Cd2HgZn2Te5 (space group R3m) | LDA | computed minimum direct band gap 0.214 eV
Tl2PdO2 (space group Immm) | MACE-MPA-0 (machine-learned potential) | minimum optical phonon frequency ω_min at the Γ point (imaginary modes negative) -62.50 cm⁻¹